Computed values

Q: What does HSE06 give for Ba12Ho7AlO24 (space group R-3, rhombohedral)?
A: The ρ is 7.06 g/cm^3 and the energy relative to competing phases is 33 meV/atom.

Task: estimate the r²SCAN result for K2ReOF4 (space group P4/mmm, tetragonal).
Answer: ρ 4.32 g/cm^3, energy relative to competing phases 45 meV/atom and crystal binding energy relative to isolated atoms 4.51 eV atom⁻¹

Task: estimate the PBE result for Ta2S (space group P4/nmm, tetragonal).
Answer: ρ 12.25 g/cm^3, energy relative to competing phases 67 meV/atom, crystal binding energy relative to isolated atoms 7.02 eV atom⁻¹ and electronic density of states at the Fermi level N(E_F) 0.69 per eV per atom

Q: What does r²SCAN give for K2Hf4O9 (space group R-3m, rhombohedral)?
A: The ρ is 6.86 g/cm^3, the energy relative to competing phases is 82 meV/atom and the crystal binding energy relative to isolated atoms is 6.84 eV atom⁻¹.

Task: estimate the r²SCAN result for Ti4Rh5Sn6 (space group R-3m, rhombohedral).
Answer: ρ 8.00 g/cm^3, crystal binding energy relative to isolated atoms 4.97 eV atom⁻¹ and electronic density of states at the Fermi level N(E_F) 0.54 per eV per atom

Q: What does r²SCAN give for TiMn2Co4Si (space group P4/mmm)?
A: The ρ is 7.52 g/cm^3, the energy relative to competing phases is 20 meV/atom, the crystal binding energy relative to isolated atoms is 4.75 eV atom⁻¹ and the electronic density of states at the Fermi level N(E_F) is 0.23 per eV per atom.

Task: estimate the r²SCAN result for LaNi4Zn (space group Cmmm, orthorhombic).
Answer: ρ 8.39 g/cm^3, crystal binding energy relative to isolated atoms 4.31 eV atom⁻¹ and electronic density of states at the Fermi level N(E_F) 0.642 per eV per atom

Q: What does r²SCAN give for LaSbSiO6 (space group P312, trigonal)?
A: The ρ is 5.61 g/cm^3, the energy relative to competing phases is 35 meV/atom and the crystal binding energy relative to isolated atoms is 5.82 eV atom⁻¹.